DFT results

crystal, case, experimental value, theory, remark, result
interface between Nb3Rh and c-BN(001), -, -, r2SCAN with HSE06 band edges, this method failed its lab check, electron barrier 3.37 eV; hole barrier 2.41 eV
Ge0.59375Si0.40625/Ge0.71875Si0.28125 on a (001) Si0.25Ge0.75 substrate, -, -, HSE06 + spin-orbit coupling, -, electron barrier from the first layer into the second 0.136 eV; hole barrier from the first layer into the second -0.078 eV; calculated first layer's gap 0.860 eV; calculated second layer's gap 0.917 eV
monolayer HfSe2 on Td-WTe2, -, -, r2SCAN+rVV10, -, unrelaxed work of separation 0.252 J/m²; spacing 3.429 Å; work function of the contact 4.515 eV; change of vacuum level on adding the sheet 0.474 eV
Al3Sc(111)/B-terminated aluminium diboride-type ZrB2(0001), -, -, r2SCAN+rVV10, -, work of separation 3.92 J/m²; work of adhesion (at most twice the metal's surface energy) 3.00 J/m²; contact angle 0 degrees; spacing 1.89 Å
amorphous La0.6Tm0.4O1.5/4H-SiC interface, -, -, r2SCAN with hybrid band edges, a learned potential made the glass; this method failed a lab check: barrier for electrons; 4f levels left out, electron barrier 0.132 eV
Pd(001) on VB(111) (CrB structure), -, -, r2SCAN+rVV10, -, work of separation 4.30 J/m²; work of adhesion (at most twice the metal's surface energy) 4.20 J/m²; contact angle 0 degrees; spacing 1.59 Å
amorphous Sc0.7Hf0.3ON0.43/4H-SiC interface, -, -, r2SCAN with hybrid band edges, a learned potential made the glass; this method failed a lab check: barrier for electrons, electron barrier 0.116 eV
"crystalline Cu/amorphous ZrO2, interfacial oxygen 7 nm⁻²", -, -, DFT-r2SCAN, a learned potential made the glass; this method failed its lab check, effective work function 5.481 eV
cubic TaN(100) on BPO4(100), -, -, r2SCAN+rVV10, this method failed a lab check: work of separation, work of separation 0.88 J/m²
WSeTe/WSSe bilayer, -, -, HSE06 with r2SCAN's spin-orbit shift, -, calculated lower sheet's gap 1.904 eV; calculated upper sheet's gap 1.493 eV
CsAuCl3(001) on GeAsSe(001), -, -, r2SCAN+rVV10 with HSE06 band edges, -, valence offset (film less substrate) 0.78 eV; conduction offset (film less substrate) -0.66 eV
β-Al0.25In0.25Ga1.5O3/β-Ga1.75Al0.25O3 on a (010) β-Ga2O3 substrate, -, -, a dielectric-dependent hybrid + spin-orbit coupling, -, electron barrier from the first layer into the second 0.233 eV; calculated first layer's gap 5.016 eV; calculated second layer's gap 5.240 eV
Nb(110)/C(110) (diamond type), -, -, r2SCAN+rVV10 with HSE06 band edges, -, electron barrier 4.18 eV
Cu(001) on Mo2C(111) (ζ-Fe2N structure), -, "Cu on Mo2C: work of adhesion = 2.5 J/m² (1373 K, liquid metal, nonreactive, contact angle)", r2SCAN+rVV10, -, work of separation 3.38 J/m²; work of adhesion (at most twice the metal's surface energy) 3.38 J/m²; contact angle 48 degrees; spacing 1.14 Å
amorphous Hf0.7B0.3O1.85 on GaP, -, -, dielectric-dependent PBE0, a learned potential made the glass; this method failed its lab check, calculated insulator gap 6.813 eV
amorphous B0.8Sc0.2O1.5/GaAs interface, -, -, dielectric-dependent PBE0, a learned potential made the glass; this method failed its lab check, calculated insulator gap 8.784 eV
C54-TiSi2(010)/Si(001) interface with B substituted for Si, 1.35×10¹⁴ atoms/cm², -, DFT-r2SCAN, another sort of site lies lower; an idealized interface; this method failed its lab check, electron barrier 0.48 eV; hole barrier 0.30 eV
Ru(10-10) on AuSn(10-10), -, -, r2SCAN+rVV10, -, work of separation 3.16 J/m²; shortest distance across 2.71 Å; contact potential 0.43 eV
Au(111)/antifluorite-type Na2O(110), -, -, r2SCAN+rVV10 with HSE06 band edges, -, electron barrier 1.45 eV
Sr2Ta2O7(010) with a SrPd2(110) overlayer, -, -, r2SCAN+rVV10 with HSE06 band edges, this method failed a lab check: a barrier's change between two metals on one substrate, electron barrier 0.02 eV; hole barrier 4.34 eV
Au(001)/ZrO2(−111) (baddeleyite type), -, -, r2SCAN+rVV10, this method failed a lab check: a work of adhesion's change between two substrates, work of separation 0.83 J/m²; work of adhesion (at most twice the metal's surface energy) 0.83 J/m²; contact angle 114 degrees
In4Sn3O12(001) on rhombohedral Al2O3(0001), -, -, r2SCAN+rVV10, -, work of separation 1.86 J/m²; shortest distance across 1.77 Å; interface dipole 0.42 eV
Mo(110)/β-YF3-type YF3(111), -, -, r2SCAN+rVV10 with HSE06 band edges, -, electron barrier 3.67 eV
"MgGeAs2(001) on CdSnP2(100), lattice match 3", -, -, r2SCAN+rVV10 with HSE06 band edges, not checked against measurements, valence offset (film less substrate) 0.21 eV; conduction offset (film less substrate) 0.53 eV